DFT results

According to transition-state theory on PBEsol, a single Ni atom adsorbed at an A-type, square-microfaceted step of Ru(0001) (remark: the same calculation in r2SCAN+rVV10 missed its lab check on barriers; the prefactor is assumed, and may be tenfold off) has a Γ$_{ex}$ per path for step descent at 25 °C of 0.0040 s⁻¹, a Γ$_{ex}$ per path for step descent at 100 °C of 4.0 s⁻¹ and a Γ$_{ex}$ per path for step descent at 400 °C of 840000 s⁻¹.
At the transition-state theory on PBEsol level, an individual Ir adatom at the Pt(111) B-step with triangular microfacets (remark: the same calculation in r2SCAN+rVV10 missed its lab check on barriers; functionals disagree on its spin; the prefactor is assumed, and may be tenfold off) shows a Γ$_{ex}$ per path for step descent at 25 °C of 42000 s⁻¹, a Γ$_{ex}$ per path for step descent at 100 °C of 1.5e+06 s⁻¹, a Γ$_{ex}$ per path for step descent at 250 °C of 9.2e+07 s⁻¹ and a Γ$_{ex}$ per path for step descent at 400 °C of 8.9e+08 s⁻¹.
According to transition-state theory on PBEsol with r2SCAN+rVV10's prefactor, a single Zr atom adsorbed at an A-type, square-microfaceted step of Cu(111) (remark: the same calculation in r2SCAN+rVV10 missed its lab check on barriers; the adatom is metastable, as it's lower once it enters or rearranges the surface; the prefactor is assumed, and may be tenfold off) has a Γ$_{ex}$ per path for step descent at 25 °C of 4.4e+08 s⁻¹, a Γ$_{ex}$ per path for step descent at 100 °C of 2.3e+09 s⁻¹, a Γ$_{ex}$ per path for step descent at 250 °C of 1.5e+10 s⁻¹ and a Γ$_{ex}$ per path for step descent at 400 °C of 4.3e+10 s⁻¹.
At the transition-state theory on PBEsol level, a single Hf adatom at a close-packed step on vicinal Rh(100) (remark: the same calculation in r2SCAN+rVV10 missed its lab check on barriers; the prefactor is assumed, and may be tenfold off) shows a Γ$_{ex}$ per path for step descent at 25 °C of 5.1e-06 s⁻¹, a Γ$_{ex}$ per path for step descent at 100 °C of 0.017 s⁻¹, a Γ$_{ex}$ per path for step descent at 250 °C of 180 s⁻¹ and a Γ$_{ex}$ per path for step descent at 400 °C of 30000 s⁻¹.
According to transition-state theory on RPBE with r2SCAN+rVV10's prefactor, a single Zn adatom at a B step (with a triangular microfacet) of Ag(111) (remark: the same calculation in r2SCAN+rVV10 missed its lab check on barriers; the prefactor is assumed, and may be tenfold off) has a Γ$_{ex}$ per path for step descent at 25 °C of 2.5e+10 s⁻¹ and a Γ$_{ex}$ per path for step descent at 100 °C of 5.8e+10 s⁻¹.
According to transition-state theory on PBEsol, a single Ag atom adsorbed at an A-type, square-microfaceted step of Hf(0001) (remark: the same calculation in r2SCAN+rVV10 missed its lab check on barriers; the prefactor is assumed, and may be tenfold off) has a Γ$_{ex}$ per path for step descent at 25 °C of 6.6e-05 s⁻¹, a Γ$_{ex}$ per path for step descent at 100 °C of 0.13 s⁻¹, a Γ$_{ex}$ per path for step descent at 250 °C of 700 s⁻¹ and a Γ$_{ex}$ per path for step descent at 400 °C of 83000 s⁻¹.
At the transition-state theory on PBEsol level, a single Mg atom adsorbed at an A-type, square-microfaceted step of Pd(111) (remark: the same calculation in r2SCAN+rVV10 missed its lab check on barriers; the prefactor is assumed, and may be tenfold off) shows a Γ$_{ex}$ per path for step descent at 25 °C of 2800 s⁻¹, a Γ$_{ex}$ per path for step descent at 100 °C of 180000 s⁻¹, a Γ$_{ex}$ per path for step descent at 250 °C of 2.1e+07 s⁻¹ and a Γ$_{ex}$ per path for step descent at 400 °C of 3e+08 s⁻¹.
According to transition-state theory on r2SCAN+rVV10, a single Mn adatom at a close-packed step on vicinal Au(100) (remark: this method missed its lab check on barriers; the prefactor is assumed, and may be tenfold off) has a Γ$_{ex}$ per path for step descent at 25 °C of 1.3e+08 s⁻¹, a Γ$_{ex}$ per path for step descent at 100 °C of 1.1e+09 s⁻¹, a Γ$_{ex}$ per path for step descent at 250 °C of 1.2e+10 s⁻¹ and a Γ$_{ex}$ per path for step descent at 400 °C of 4.3e+10 s⁻¹.